{"compound": "Ru(0001) (clean surface)", "system": "surface Ru atom (bonded to 2 H and 9 Ru; level with the adsorbate-free surface's top heavy atom; one of 2 alike) beside reacted trisilylamine (split into H6NSi3 (on Ru) and 3 × H (on Ru)), adsorption density 0.99 nm⁻²", "method": "PBEsol ΔSCF on r2SCAN+rVV10 geometries", "remark": "its lab check passed, but had no case like this; other products may be lower", "Ru 3d5/2 BE (vs. EF, one-point calibration to experiment) [eV]": 279.73, "ΔBE(Ru 3d5/2) vs. the substrate peak [eV]": -0.26}